DFT results

DFT-HSE06 predicts that V_O in an amorphous-Al$_2$O$_3$ stack between TiN(001) electrodes (interface 1, a-Al$_2$O$_3$ side, 7.1 Å from the electrode's surface plane, site bonded to 3 Al, 8.6×10¹³ /cm²) (remark: one site in one model; includes a wider rearrangement of the stack; not checked against measurements) has an energy change for transferring the O from this site into the electrode in place of an inner N, which shifts towards or into the interface (negative when favourable) of 4.58 eV.